At the HSE level, a missing O atom near the SiO2-on-Si3N4 interface (5.2 Å into the amorphous SiO2 from interface 2, at a site bonded to 2 Si) (remark: one site in one model; a metastable level; not converged with the cell's size; this method missed its lab check) shows a thermodynamic charge-state transition energy (+2/+1) measured from the valence band top of amorphous Si3N4 of 1.16 eV, an EC − Et (+2/+1, a-Si3N4) of 3.28 eV, a thermodynamic charge-state transition energy (+2/+1) measured from the valence band top of amorphous SiO2 of 3.52 eV and an EC − Et (+2/+1, a-SiO2) of 3.95 eV.